First-principles data

| formula | space group | system | method | volume [Å^3/atom] |
|---|---|---|---|---|
| tetragonal Al1 Ru5 Ti4 | P4/mmm | uniaxial [100] strain of +2.4% | r²SCAN | 14 |
| tetragonal ordered Hf0.25Zr0.75O2 | I-42m | (100)-plane biaxial strain: -0.75% | GGA-PBEsol | 11 |